WPI (P-6m2) | rev-vdW-DF2 | density of states N(E) averaged over approximately EF ± 0.2 eV 0.662 states/eV per atom
TaNbIr2 (P4/mmm, no. 123) | optB88-vdW | density of states N(E) averaged over approximately EF ± 0.2 eV 0.800 states/eV per atom
BeCl2 (Ibam, no. 72), on the lattice of BeBr2 | PBE+D3 | mh* (harmonic average over directions) 3.604 m_e
Ag4Cl3Br (P4/mmm, no. 123) | PET-MAD-S 1.6 (machine-learned potential) | V/N 20.7 Å³/atom
SnZrO3 (P4mm) | DFT-PBEsol | mh* (harmonic average over directions) 0.502 m_e | ΔE relative to Pm-3m -99.22 meV atom⁻¹
CuBiPCl (Pmn21, no. 31) | PW91 | Debye temperature from elastic constants 156.3 K
fluorite-type CoSi2 (Fm-3m), at 3 GPa | DFT-PBE (remark: without LO-TO splitting) | highest-frequency Γ mode without LO–TO splitting 341 cm^-1
Sn4S2SeTe (Pmm2, no. 25) | HSE06@PBE (remark: doubtful: the step to a band edge, which was taken from another method's bands, may not hold here) | calculated Eg 0.52 eV
3R-MoS2 (R3m), at 2 GPa | WC | calculated Eg 0.56 eV
TaWCo6 (P-6m2), +2.4% uniaxial strain along [11-20] | DFT-PBEsol | density of states N(E) averaged over approximately EF ± 0.2 eV 0.965 states/eV per atom | E_strain 7.376 meV atom⁻¹ | stress along the uniaxial loading direction (positive for tension) 8.467 GPa
WMoAl10 (P312, no. 149) | EAM (force field) | V/N 17.0 Å³/atom
InGaO3 (R-3, no. 148) | TASK | calculated minimum direct energy gap 3.544 eV; vs lab value: InGaO3 (β-Ga2O3 type, C2/m): band gap = 3.3 eV (approximate)